TiFeSr₂O₆ (space group Fm3̄m) was studied in r2SCAN, where its width of the clear window above the lowest plasmon equals 0.47 eV, its chroma C* equals 14, its lightness L* equals 53, its redness a* equals -2, its yellowness b* equals -14 and its least plasma energy over polarisations equals 2.63 eV.
Within r2SCAN+rVV10, K3C4S (space group R-3m) is found to have a width of the clear window above the lowest plasmon of 1.55 eV, a width of the hyperbolic range of photon energy of 0.47 eV, a chroma C* of 22, a lightness L* of 23, a redness a* of 17 and a yellowness b* of -13.
Within r2SCAN, AgPbO2 (space group R-3m) is found to have a width of the clear window above the lowest plasmon of 0.55 eV, a width of the hyperbolic range of photon energy of 0.18 eV, a chroma C* of 1, a lightness L* of 53, a redness a* of 0.00 and a yellowness b* of -1.
Ti₂Zr₂LaBa₃N₈ (space group Pm) was studied in r2SCAN+rVV10, where its width of the clear window above the lowest plasmon equals 0.00 eV, its width of the hyperbolic range of photon energy equals 0.16 eV, its chroma C* equals 7, its lightness L* equals 56, its redness a* equals -3 and its yellowness b* equals -6.
Within r2SCAN, Mo₇NbK₈O₂₄ (space group Pm3̄m) is found to have a width of the clear window above the lowest plasmon of 1.21 eV, a width of the hyperbolic range of photon energy of 0.00 eV, a chroma C* of 65, a lightness L* of 35, a redness a* of 65 and a yellowness b* of -5.
CuYAsO (space group P4/nmm) was studied in r2SCAN, where its width of the clear window above the lowest plasmon equals 0.42 eV, its width of the hyperbolic range of photon energy equals 0.66 eV, its chroma C* equals 11, its lightness L* equals 52, its redness a* equals -10 and its yellowness b* equals -5.
InCa₃O₄ (space group Pm3̄m) was studied in r2SCAN, where its width of the clear window above the lowest plasmon equals 1.26 eV, its width of the hyperbolic range of photon energy equals 0.00 eV, its chroma C* equals 26, its lightness L* equals 30, its redness a* equals 2 and its yellowness b* equals -26.
Zr₅Mg₂YCN₇ (space group I4mm) was studied in r2SCAN, where its width of the clear window above the lowest plasmon equals 0.00 eV, its width of the hyperbolic range of photon energy equals 0.00 eV, its chroma C* equals 20, its lightness L* equals 43, its redness a* equals -5 and its yellowness b* equals -19.